First-principles data

a-InGaZnO₄ (cooling rate 270 K/ps), O atom (bonded to 4 Zn; 3.50 Å from the defect) at an O vacancy (charge +2; the missing O was bonded to 1 In, 1 Ga and 2 Zn; nearest metals Zn at 1.6 Å, In at 2.3 Å, Zn at 2.3 Å, Ga at 2.7 Å and In at 3.4 Å) by LAK on r²SCAN geometries (remark: such values missed their lab check; a learned potential made the glass) → NQCC C_Q for ¹⁷O 3.06 MHz